Within GFN1-xTB (tight binding), HfSi<sub>5</sub>N<sub>8</sub> [I-4, tetragonal] (remark: without LO-TO splitting) is found to have a top zone-centre optical mode of 855 cm^-1. Nb<sub>3</sub>CN<sub>2</sub> [C2/m, monoclinic] (-2.25% (001) biaxial strain) was studied in PBEsol, where its DOS within ~0.4 eV of E<sub>F</sub> equals 0.412 states/eV per atom, its strain energy per atom equals 20.54 meV atom⁻¹ and its average in-plane stress (σ<sub>xx</sub> + σ<sub>yy</sub>)/2 (tensile > 0) equals -12.93 GPa.